r2SCAN+rVV10 predicts that an Al atom (bonded to 3 H and N) of gaseous trihydrido(trimethylamine)aluminium (AlH3(NMe3)) (isolated molecule) has an Al–H bond length of 1.60 Å and an Al–N bond length of 2.04 Å.